{"formula": "capacitor at V = 0 (film: wurtzite Al₀.₆₇Sc₀.₃₃N (0001), both electrodes: TaN (111) with Ta termination)", "case": "thickness = 8 cation planes, lower-concentration cation in ordered zigzag chains, misfit strain applied to the rock-salt TaN electrodes, abrupt interfaces and a single domain assumed", "xc": "r2SCAN+rVV10", "remark": "not checked against measurements", "mean out-of-plane polar cation-anion offset in the bulk [Å]": 0.50}
{"formula": "ferroelectric Pca2_1 HfO₂(001) film sandwiched between Ti-terminated TiN(111) electrodes under short-circuit conditions", "case": "abrupt monodomain MFM stack, ferroelectric of 6 cation layers, rs-TiN strained to its lattice, P with respect to cubic fluorite", "xc": "r2SCAN+rVV10", "remark": "not checked against measurements", "mean out-of-plane polar cation-anion offset in the bulk [Å]": 0.29}
{"formula": "wurtzite-phase GaN (0001) layer between two grounded Co (0001) contacts", "case": "8 cation planes thick, hcp Co strained to fit the film, abrupt single-domain model", "xc": "r2SCAN+rVV10", "remark": "not checked against measurements", "mean out-of-plane polar cation-anion offset in the bulk [Å]": 0.64}
{"formula": "short-circuited Cu/PbZr₀.₅Ti₀.₅O₃/Cu heterostructure (tetragonal P4mm film, all layers (001)-oriented)", "case": "17 cation planes thick, ending in PbO, ordered alloy, fcc Cu strained to fit the film, single domain", "xc": "r2SCAN+rVV10", "remark": "not checked against measurements", "mean out-of-plane polar cation-anion offset in the bulk [Å]": 0.42}